DFT results

r2SCAN run on CaSnF6 (Fm-3m, cubic) finished: theoretical energy band gap = 6.67 eV
HSE06 run on alfredopetrovite (Al2(SeO3)3·6H2O) finished: theoretical energy band gap = 6.41 eV